crystal; system; method; remark; reaction energy (from the separated reactants to the adsorbed products, with the surface annealed) [eV]
clean TiC(100); reaction MoF6 → MoF4* + F* + F* (in which further bonds part too), 1.21 nm² cell; optB88-vdW//r2SCAN+rVV10; "not checked against measurements; other bonds change too"; -3.70